Simulation summary

Within PBEsol on HSE06 geometries, an O vacancy (charge 0; 3.9 Å into the amorphous SiO2 from the interface; nearest its centre are Si at 1.3 Å, Si at 1.4 Å and O at 2.2 Å) in a stack of SiO₂ layer on the 4H-SiC(112̄0) surface (remark: atoms' shifts narrowly missed their lab check; one small model of the interface) is found to have a defect-induced Si 2p BE shift in the initial-state approximation (one atom, 4.0 Å from the defect center) of -0.05 eV, a defect-induced O 1s BE shift in the initial-state approximation (one atom, 4.0 Å from the defect center) of -0.02 eV, a defect-induced O 1s BE shift in the initial-state approximation (one atom, 4.1 Å from the defect center) of 0.06 eV and a defect-induced O 1s BE shift in the initial-state approximation (one atom, 4.2 Å from the defect center) of -0.03 eV. Within PBEsol on HSE06 geometries, an O vacancy (charge 0; 0.3 Å into the amorphous Si3N4 from the interface; nearest its centre are Si at 1.2 Å, Si at 1.5 Å and O at 2.0 Å) in a stack of SiO₂/Si₃N₄ interface (remark: atoms' shifts narrowly missed their lab check; one small model of the interface) is found to have a defect-induced Si 2p core-level binding energy shift (initial-state approximation, single atom at 3.5 Å from the defect centre, highest-valued of 3 groups there) of 0.07 eV, a defect-induced N 1s BE shift in the initial-state approximation (one atom, 3.5 Å from the defect center) of -0.03 eV, a defect-induced Si 2p BE shift in the initial-state approximation (one atom, 3.6 Å from the defect center) of 0.14 eV, a defect-induced Si 2p BE shift in the initial-state approximation (one atom, 3.7 Å from the defect center) of -0.07 eV and a defect-induced O 1s BE shift in the initial-state approximation (one atom, 3.7 Å from the defect center) of -0.02 eV. An N dangling bond (backed by two Si) (charge +1; 3.6 Å into the amorphous Si3N4 from the interface at the Ga face (0001) of GaN; nearest its centre are N at 0.0 Å, N at 1.6 Å and Si at 1.7 Å) in a stack of Si₃N₄/GaN system (polar GaN orientations) was studied in PBEsol on HSE06 geometries (remark: atoms' shifts narrowly missed their lab check; one small model of the interface), where its defect-induced ΔEB(Si 2p) (initial state, one atom 3.1 Å from the defect center, lower of 2 distinct values there) equals 0.37 eV, its initial-state Si 2p core-electron binding energy shift (ΔCEBE) induced by the defect on one atom lying 3.1 Å from its centre, the higher in value of 2 classes at that radius equals 0.56 eV and its defect-induced Si 2p BE shift in the initial-state approximation (one atom, 3.4 Å from the defect center) equals 0.21 eV. A Si vacancy (charge 0; 8.6 Å into the Si from the interface; nearest its centre are Si at 2.0 Å, Si at 2.0 Å and Si at 2.1 Å) in a stack of SiO2 on Si(110) was studied in PBEsol on HSE06 geometries (remark: atoms' shifts narrowly missed their lab check; one small model of the interface), where its defect-induced Si 2p BE shift without final-state effects (mean of 5 atoms 3.9 Å from the defect center) equals -0.07 eV and its defect-induced Si 2p BE shift in the initial-state approximation (one atom, 4.4 Å from the defect center) equals -0.01 eV. Within PBEsol on HSE06 geometries, an O vacancy (charge 0; 4.1 Å into the amorphous SiO2 from the interface at the N face (000-1) of GaN; nearest its centre are Si at 1.2 Å, Si at 1.5 Å and O at 2.1 Å) in a stack of SiO₂/GaN system (polar GaN orientations) (remark: atoms' shifts narrowly missed their lab check; one small model of the interface) is found to have a defect-induced Si 2p BE shift without final-state effects (mean of 3 atoms 3.6 Å from the defect center) of -0.01 eV and a defect-induced O 1s BE shift in the initial-state approximation (one atom, 3.7 Å from the defect center) of 0.01 eV. Within PBEsol on HSE06 geometries, a Si vacancy (charge -1; spin moment 1 μB; 1.7 Å into the Si0.75Ge0.25 from the Si0.75Ge0.25/SiO2 interface at the channel's upper face; nearest its centre are O at 1.3 Å, Si at 2.1 Å and Ge at 2.2 Å) in a stack of HfO₂/SiO₂ on s-Si₀.₇₅Ge₀.₂₅(001) (pseudomorphic to Si) (remark: atoms' shifts narrowly missed their lab check; one small model of the interface; the alloy is an ordered stand-in; atoms move off their sites) is found to have an average initial-state Si 2p BE shift due to the defect for the 2 atoms in the higher-valued of 2 groups 3.9 Å from its center of -0.34 eV and a defect-induced Si 2p BE shift without final-state effects (mean of 2 atoms 4.0 Å from the defect center) of -0.39 eV.